Simulation summary

Formula & Symmetry & System & Theory & Remark & Result \\
\hline
HfBiCl & - & nanosheet & PBE & - & work function φ 3.9 eV \\
hexagonal SnSi2 & No. 191 & - & PBEsol & doubtful: it includes the strain energy of another functional's geometry & formation enthalpy 0.4 eV per atom \\